First-principles data

## TiTaN₂ (I4₁/amd, tetragonal), substitutional Sn on the Ta site, atomically ordered alloy
DFT-r2SCAN results
net Bader charge of tin: 2.19 e
Sn magnetic moment: 0 μ_B
relaxation volume ΔV_rel: 5.1 Å3
d_min(Sn-N): 2.15 angstrom